Simulation summary

Calculations on AlAs4In3 (#25) with MACE-MPA-0 (machine-learned potential) yield an atomic volume of 27.9 A^3/atom.

With SCAN, we obtain for CuInLa2Si2 (#187) an atomic volume of 23.4 A^3/atom.